{"compound": "orthorhombic Fe-Pt compound Fe5Pt", "space_group": "Cmmm", "method": "DFT-r2SCAN", "formation energy [eV per atom]": -0.2}
{"compound": "CaZnO2", "space_group": "R-3m", "method": "DFT-HSE06", "formation energy [eV per atom]": -2.2}
{"compound": "tetragonal Ce-Zn-Bi compound Ce2ZnBi4", "space_group": "P-4m2", "method": "DFT-r2SCAN", "formation energy [eV per atom]": -0.7}
{"compound": "monoclinic cesium cobalt oxide CsCo3O6", "space_group": "C2/m", "method": "DFT-r2SCAN", "formation energy [eV per atom]": -1.4}
{"compound": "tetragonal lithium scandium oxide", "space_group": "I4_1/amd", "method": "DFT-r2SCAN", "formation energy [eV per atom]": -3.3}
{"compound": "monoclinic Ag2HgGeTe3Se", "space_group": "Cm", "method": "DFT-HSE06", "formation energy [eV per atom]": -0.2}
{"compound": "monoclinic lead gold oxide PbAu3O6", "space_group": "C2/m", "method": "DFT-r2SCAN", "formation energy [eV per atom]": -0.4}
{"compound": "PbZr2O6", "space_group": "P-31m", "method": "DFT-r2SCAN", "formation energy [eV per atom]": -2.7}